ordered W0.5Mo0.5Al5 (P312, no. 149) | AM05+SOC (remark: doubtful: it includes the strain energy of another functional's geometry) | formation energy -0.19 eV/atom
Hg5S2Se2Te (R3m) | PET-OMat-S+D3(BJ) (machine-learned potential) | lowest Γ-point phonon frequency excluding acoustic modes (imaginary reported as negative) 14.65 cm-1
Sn3S2Se (P-3m1, no. 164) | MACE-MPA-0 (machine-learned potential) | incompressibility 53 GPa
TiPt2SeTe5 (P3m1, no. 156) | DFT-HSE06 | magnetic moment 0.06 μ_B/atom
Sn2Ge2SeTe3 (Pm), -1.5% uniaxial strain along [100] | rev-vdW-DF2 | unit cell dimension a 4.501 angstrom | b 4.284 angstrom | c-axis length 11.95 angstrom | volumetric mass density 6.083 g/cm3 | mean nearest-neighbour distance 2.759 angstrom | shortest Se–neighbor distance in the first coordination shell 2.536 angstrom
Na2TaNbO6 (R-3) | MACE-MPA-0 (machine-learned potential) | C44 24.39 GPa | ν_VRH 0.326 | polycrystalline longitudinal sound velocity 6.025 km/s | transverse sound velocity v_t of the polycrystalline aggregate 3.059 km/s | Debye temperature derived from elastic moduli 442.1 K
sulvanite-type Cu3NbS4 (P-43m) | DFT-PBEsol | computed band gap 1.65 eV
h-boron nitride (P63/mmc, no. 194), under uniaxial strain of -0.75% in the [0001] direction | DFT (LDA) | ΔE vs. the undeformed cell 0.065 meV atom⁻¹ | uniaxial tensile stress (negative in compression) -0.342 GPa